Calculated properties

Within LDA, Cd1 Mo1 Ta2 (P4/mmm) (same cell size and shape as CdZr2Mo) (remark: doubtful) is found to have a mean Fermi velocity of 2.748 10⁵ m/s. Within PBEsol, Sc2 Te1 (P63mc) is found to have a volume of 25 Å³ per atom.